First-principles data

aqueous-phase H2O2 oxidation of the Si-Si bond in a SiF3-Si(SiH3)2GeH3 cluster representing SiGe, 3 additional explicit water molecules, 1 M etchant, stepwise oxidation / ωB97M-V/C-PCM//B3LYP-D4 (remark: this method missed its lab check; the change with temperature is unreliable) / per-bond log10 TST rate (rate in s⁻¹) for 1 M etchant at T = 80 °C 1.0
aqueous cleavage of the Ge-Si bond of Ge(OH)2-Si on an edge of a ten-atom cage cut from silicon and capped with H, as on a (100) face, with Si elsewhere (a cluster model of SiGe) by F⁻, 3 extra explicit H2O, [etchant] = 1 M, associative pathway / LC-ωPBE-D3(BJ)/SMD//B3LYP-D4 (remark: this method missed its lab check; the change with temperature is unreliable; ωB97M-V's barriers for Ge and SiGe are far above those from measured etch rates) / per-bond log10 TST rate (rate in s⁻¹) for 1 M etchant at T = 80 °C -9.2
Si(OH)3–N(CH3)SiH3 + H2O (aqueous Si–N cleavage assisted by H3PO4, SiCN cluster model), 3 extra explicit H2O, [etchant] = 1 M, associative pathway / r2SCAN-D4/SMD//B3LYP-D4 (remark: this method missed its lab check; the change with temperature is unreliable; another of the molecules may react from a side branch more easily; ωB97M-V's Si-N barriers are far below those from measured etch rates) / per-bond log10 TST rate (rate in s⁻¹) for 1 M etchant at T = 80 °C 7.1 / per-bond log10 TST rate (rate in s⁻¹) for 1 M etchant at T = 160 °C 6.2
Si–Ge oxidation by H2O2(aq) in SiGe modeled as the Si(GeH3)(SiH3)(OH)-GeH3 cluster, 3 additional explicit water molecules, 1 M etchant, stepwise oxidation / ωB97M-V/C-PCM//B3LYP-D4 (remark: this method missed its lab check; the change with temperature is unreliable; ωB97M-V's barriers for Ge and SiGe are far above those from measured etch rates) / per-bond log10 TST rate (rate in s⁻¹) for 1 M etchant at T = 80 °C -3.3